DFT results

ScCo$_{3}$C (space group Pm-3m) by DFT-r2SCAN -> magnetic moment per atom 0.64 Bohr magnetons per atom